Calculated properties

At the r2SCAN+rVV10 level, a free-standing (100) slab of tetragonal (P42/nmc) Hf0.5Zr0.5O2 with 8 cation layers (indexed on a 3.6 × 3.6 × 5.2 Å cell, Hf and Zr in alternate planes, with 3 NH3 taken up on each face per 37 Å² cell) (remark: not checked against measurements; some molecules are loosely bound and turn easily; sensitive to the arrangement of H) shows an absolute vacuum-level difference between the two surfaces of 0.00 eV. At the PBEsol on r2SCAN+rVV10 geometries level, a cubic-derived (Fm-3m) HfO2 (100) film with 6 layers of metal ions and vacuum on both sides (with 2 H2O taken up on each face per 25 Å² cell) (remark: not checked against measurements; the film left that phase as it relaxed, and what it became depends on the search; sensitive to the arrangement of H) shows an absolute vacuum-level difference between the two surfaces of 1.17 eV. According to r2SCAN on r2SCAN+rVV10 geometries, a free-standing (210) film of 4 cation layers cut from brookite (Pbca) TiO2 (indexed on a 9.2 × 5.4 × 5.1 Å cell, with 4 H2O taken up on each face per 73 Å² cell) (remark: not checked against measurements; sensitive to the arrangement of H) has an absolute vacuum-level difference between the two surfaces of 0.38 eV. According to LDA on r2SCAN+rVV10 geometries, a free-standing (101) film of 6 cation layers cut from rutile (P42/mnm) GeO2 (2×1 cell, with 2 NH3 taken up on each face per 46 Å² cell) (remark: not checked against measurements; sensitive to the arrangement of H) has an absolute vacuum-level difference between the two surfaces of 0.00 eV.